Within r2SCAN+D4, CuAgO (#63) (remark: doubtful: the cell and its end members may not have kept one structure) is found to have a formation energy referenced to the Cmcm phases of Cu2O and Ag2O of -88.98 meV/atom.
CuAg3O2 (#12) was studied in HSEsol (remark: doubtful: the cell and its end members may not have kept one structure), where its formation energy referenced to the Cmcm phases of Cu2O and Ag2O equals -36.19 meV/atom.